DFT results

## C₁₂Cl₈N₄S₂ (space group No. 12)
HSE06+D3(BJ) results
formation enthalpy: 0.27 eV atom⁻¹

## Nb4Co3Ni3Ga2 (space group Pm)
PET-OMat-S (machine-learned potential) results
formation enthalpy: -0.28 eV atom⁻¹